Simulation summary

Formula & Space group & System & Functional & Principal ¹³C hyperfine value (smallest in size) [MHz] & Principal ¹³C hyperfine value (middle in size) [MHz] & Principal ¹³C hyperfine value (largest in size) [MHz] & Core-polarization part of the isotropic ¹³C hyperfine coupling [MHz] \\
\hline
4H-CSi & P6$_3$mc, hexagonal & Ga$_{\mathrm{Si}}$–Cl$_{\mathrm{C}}$ pair, 4H polytype, charge +1, spin 1/2, on the hexagonal site of C and the hexagonal site of Si, about Cs symmetry, nucleus: C with 4 Si at 1.88 to 1.90 Å, 4.39 Å from the atom with the most spin & HSE06 & 18.2 & 18.2 & 23.4 & -1.42 \\
diamond (C) & - & O$_{\mathrm{C}}$–N$_{\mathrm{C}}$ pair, charge 0, spin 1/2, about Cs symmetry, nucleus: C with 4 C at 1.53 to 1.55 Å, 2.33 Å from the atom with the most spin & HSE06 & 26.4 & 26.9 & 35.7 & -2.23 \\